mBEEF gives gallium at the arsenic position in Zr6FeAs2 [P31m, trigonal] (on 1 of 6 sublattice sites) (remark: doubtful: it includes the strain energy of another functional's geometry) a substitution energy of 1.59 eV. SevenNet-l3i5 (machine-learned potential) gives scandium at the yttrium position (next to 3 As and 3 Te) in Y3AsTe2 [P-3m1, trigonal] (on 1 of 12 sublattice sites) a substitution energy of 0.40 eV. r2SCAN+D3(BJ) predicts that bismuth at the selenium position (site 2 of 5) in Ti2Sn3Se10 [P-1, triclinic] (on 1 of 20 sublattice sites) has a substitution energy of 0.90 eV. PBEsol gives cobalt at the manganese position in MnGe2 [I4/mcm, tetragonal] (on 1 of 8 sublattice sites) a substitution energy of -0.12 eV. mBEEF predicts that bismuth at the tin position in Mg8SiSn3 [Pm-3m, cubic] (on 1 of 6 sublattice sites) (remark: doubtful: it includes the strain energy of another functional's geometry) has a substitution energy of 0.18 eV. r2SCAN predicts that tantalum at the hafnium position in HfSb2 [I4/mcm, tetragonal] (on 1 of 8 sublattice sites) has a substitution energy of 1.21 eV. SevenNet-l3i5 (machine-learned potential) predicts that chlorine at the oxygen position (3-fold site) in SrTi2Nb2O6 [Cmmm, orthorhombic] (on 1 of 18 sublattice sites) has a substitution energy of 2.36 eV. MS0 gives magnesium at the silver position in Ag2MnF5 [C2/c, monoclinic] (on 1 of 8 sublattice sites) (remark: doubtful: it includes the strain energy of another functional's geometry) a substitution energy of -5.06 eV.